DFT results

Crystal	Space group	Case	Method	Remark	Formation energy [eV]
cubic Ti<sub>2</sub>C	-	neutral C self-interstitial (C<sub>i</sub>), carbon-rich, 24 atoms/cell	PET-OMAD-S (machine-learned potential)	-	-2.0
beta-BeO	-	neutral missing O atom (VO), beryllium-rich, 32 atoms/cell	PBEsol+D3(BJ)	doubtful: it includes the strain energy of another functional's geometry	2.1
tetragonal MgTi<sub>2</sub>O<sub>4</sub>	I4<sub>1</sub>/amd, tetragonal	neutral missing Ti atom (VTi), 28-atom simulation cell, with respect to the elemental phases	PBEsol	-	1.9
orthorhombic SnSi<sub>2</sub>CGe<sub>2</sub>	Imm2, orthorhombic	neutral missing Si atom (VSi) (next to 4 Ge), 30-atom simulation cell, with respect to the elemental phases	PBE	-	0.1
zinc-blende GaP	F-43m	neutral Ga vacancy, 32-atom cell, Ga-rich	MACE-MPA-0 (machine-learned potential)	-	2.5
tetragonal ordered Hf<sub>0.5</sub>Zr<sub>0.5</sub>O<sub>2</sub>	P-4m2, tetragonal	neutral missing O atom (VO) (next to 2 Zr), 24-atom simulation cell, with respect to the elemental phases	PBEsol	-	6.1
B20 CoSi	P213	neutral B interstitial, 32-atom cell, Co-rich	PBE	doubtful: it includes the strain energy of another functional's geometry	3.5
rhombohedral HfZrCN	R3m, rhombohedral	neutral C self-interstitial (C<sub>i</sub>), 28-atom simulation cell, with respect to the elemental phases	SCAN	doubtful: it includes the strain energy of another functional's geometry	5.0
rhombohedral LiSbBr<sub>4</sub>	R-3m, rhombohedral	neutral missing Br atom (VBr) (next to 3 Li), 24-atom simulation cell, with respect to the elemental phases	PET-OMat-S+D3(BJ) (machine-learned potential)	-	-2.6
gamma-GaSe	R3m	neutral Li interstitial, 28-atom cell, Ga-rich	PBE+D3(BJ)	-	-0.3
orthorhombic IrPtSi<sub>2</sub>	Pmc2<sub>1</sub>, orthorhombic	neutral missing Ir atom (VIr), 32-atom simulation cell, with respect to the elemental phases	PBEsol	-	2.5
rutile SnO2	P42/mnm	neutral O vacancy, 24-atom cell, Sn-rich	PBE	doubtful: it includes the strain energy of another functional's geometry	1.5